{"compound": "hexagonal-diamond Ge", "space_group": "P63/mmc", "system": "+1.5% shear strain between [0001] and [11-20]", "method": "BEEF-vdW", "elastic strain energy [meV atom⁻¹]": 0.613, "shearing stress (τ) [GPa]": 0.534}
{"compound": "Ga3VO7 (gallium vanadium oxide)", "space_group": "R3m", "system": "(11-20)-plane biaxial strain: -1%", "method": "r²SCAN", "elastic strain energy [meV atom⁻¹]": 1.743, "avg. in-plane stress (+ = tension) [GPa]": -2.342}
{"compound": "hexagonal La2O3", "system": "uniaxially strained by -3% along [11-20]", "method": "optB88-vdW", "elastic strain energy [meV atom⁻¹]": 4.790, "uniaxial stress (tension positive) [GPa]": -3.120}
{"compound": "BeZnGe2As4", "space_group": "I-4", "system": "-0.5% uniaxial strain along [110]", "method": "WC", "elastic strain energy [meV atom⁻¹]": 0.208, "uniaxial stress (tension positive) [GPa]": -0.602}